## Ge-F cleavage by H3PO4(aq) in Ge(OH)3-F, 3 additional explicit water molecules, 1 M etchant, associative mechanism
r2SCAN-D4/SMD//B3LYP-D4 results
remark: this method missed its lab check; the change with temperature is unreliable
log10 of the Eyring rate per bond in s⁻¹ (80 °C, 1 mol/L of etchant): 6.3

## the aqueous cleavage of the Ti-O bond of TiF3-OSi(OH)3 (a cluster model of a silicate of Ti) by HF with H3O⁺, 3 further explicit waters, etchant at 1 mol/L, its parts already together, a path on which the metal first binds the new group
r2SCAN-D4/SMD//B3LYP-D4 results
remark: this method missed its lab check; the change with temperature is unreliable; the metal has fewer neighbors than in many solids, so may react far more easily than its film; the metal may hold too few waters; ωB97M-V's barriers on metals are below measured ones; forms with a further bridge, which can be much lower, were left out
log10 of the Eyring rate per bond in s⁻¹ (80 °C, 1 mol/L of preassociated etchant): 8.1

## aqueous SiF3-Ge(GeH3)3 + HF2⁻ reaction (Si–Ge cleavage, SiGe cluster model), 3 additional explicit water molecules, 1 M etchant, associative mechanism
PBE0-D3(BJ)/SMD//B3LYP-D4 results
remark: this method missed its lab check; the change with temperature is unreliable; rough, as its top isn't a saddle; ωB97M-V's barriers for Ge and SiGe are far above those from measured etch rates
log10 of the Eyring rate per bond in s⁻¹ (80 °C, 1 mol/L of etchant): 6.1

## aqueous-phase hydrolysis of the Si-Ge linkage by water in the SiF3-Ge(SiH3)3 cluster representing SiGe, associative reaction in pure water with 3 more waters included explicitly
ωB97M-V/C-PCM//B3LYP-D4 results
remark: this method missed its lab check; the change with temperature is unreliable; ωB97M-V's barriers for Ge and SiGe are far above those from measured etch rates
log10 of the Eyring rate per bond in s⁻¹ (80 °C, in pure water): 0.1
log10 of the Eyring rate per bond in s⁻¹ (160 °C, in pure water): 0.9

## aqueous wet-etch step in which H3PO4 breaks the Si-Br bond of Si(SiH3)3-Br (a cluster model for silicon previously etched with a halogen), 3 additional explicit water molecules, 1 M etchant, associative mechanism
ωB97M-V/C-PCM//B3LYP-D4 results
remark: this method missed its lab check; the change with temperature is unreliable
log10 of the Eyring rate per bond in s⁻¹ (80 °C, 1 mol/L of etchant): 7.9
log10 of the Eyring rate per bond in s⁻¹ (160 °C, 1 mol/L of etchant): 7.1

## H3PO4 attack on an In(OH)F(H2O)-OIn(OH)2(H2O) cluster representing In2O3 with In–O bond rupture in aqueous medium, explicit solvation by 3 further H2O, 1 mol dm⁻³ etchant, mechanism in which the metal first coordinates the new ligand
PBE0-D3(BJ)/SMD//B3LYP-D4 results
remark: this method missed its lab check; the metal has fewer neighbors than in many solids, so may react far more easily than its film; the metal may hold too few waters; ωB97M-V's barriers on metals are below measured ones; forms with a further bridge, which can be much lower, were left out
log10 of the Eyring rate per bond in s⁻¹ (25 °C, 1 mol/L of etchant): 5.5

## the aqueous cleavage of the Ge-H bond of GeH3-H by HF with H3O⁺, 3 further explicit waters, etchant at 1 mol/L, its parts already together, direct path with no adduct
PBE0-D3(BJ)/SMD//B3LYP-D4 results
remark: this method missed its lab check; the change with temperature is unreliable; ωB97M-V's barriers for Ge and SiGe are far above those from measured etch rates
log10 of the Eyring rate per bond in s⁻¹ (80 °C, 1 mol/L of preassociated etchant): -7.2

## H3O⁺-mediated Si–N bond hydrolysis in Si(OH)3–N(CH3)SiH3 (SiCN cluster model) in aqueous solution, 3 additional explicit water molecules, 1 M etchant, associative mechanism
r2SCAN-D4/SMD//B3LYP-D4 results
remark: this method missed its lab check; the change with temperature is unreliable; ωB97M-V's Si-N barriers are far below those from measured etch rates
log10 of the Eyring rate per bond in s⁻¹ (80 °C, 1 mol/L of etchant): 6.6
log10 of the Eyring rate per bond in s⁻¹ (160 °C, 1 mol/L of etchant): 5.9